DFT results

monoclinic LiBeN [P21/c, #14] by r²SCAN => ρ 1.97 g/cm3, ΔE vs. competing phases -84 meV/atom, energy of cohesion 4.39 eV/atom
orthorhombic Rb5ErO4 [Pmmn, #59] by r²SCAN+rVV10 => ρ 4.48 g/cm3, ΔE vs. competing phases 23 meV/atom
tetragonal BaCu2O2 [I41/amd, #141] by r²SCAN+rVV10 => ρ 6.08 g/cm3, ΔE vs. competing phases 7 meV/atom, energy of cohesion 4.76 eV/atom
BaSi7P10 [P1] by r²SCAN+rVV10 => ρ 2.91 g/cm3, ΔE vs. competing phases -42 meV/atom, energy of cohesion 4.34 eV/atom
trigonal vanadium ditelluride (VTe2) [P-3m1, #164] by r²SCAN+rVV10 => ρ 6.57 g/cm3, ΔE vs. competing phases 105 meV/atom, energy of cohesion 3.73 eV/atom, DOS at E_F 0.57 per eV per atom
rhombohedral Fe12As5 [R32, #155] by r²SCAN+rVV10 => ρ 7.96 g/cm3, ΔE vs. competing phases 73 meV/atom, energy of cohesion 4.39 eV/atom, DOS at E_F 0.49 per eV per atom
monoclinic LaMoO4 [P21/c, #14] by r²SCAN+rVV10 => ρ 6.25 g/cm3, ΔE vs. competing phases 68 meV/atom, energy of cohesion 6.49 eV/atom
triclinic copper tungstate by r²SCAN => ρ 7.74 g/cm3, ΔE vs. competing phases 4 meV/atom, energy of cohesion 5.65 eV/atom; vs experiment: density 7.5 g/cm³ (298 K)